{"formula": "ZnO(0001) (wurtzite, hydroxylated, 5.6 bridging OH/nm²)", "case": "Zn atom (in CH3Zn; bonded to C, and to 2 O of the surface) of the adsorbed product of the step O-H* + ZnMe2 → O-ZnMe* + CH4, at a coverage of 0.92/nm²", "xc": "r²SCAN+rVV10", "remark": "the slab has an unscreened polarization field; the product may have lower forms", "d_Zn-C [angstrom]": 1.94, "shortest Zn–O bond length to the surface [angstrom]": 1.85, "longest Zn–O(surf) bond length [angstrom]": 2.04, "vertical position with respect to the top non-H surface atom prior to adsorption [angstrom]": 1.5}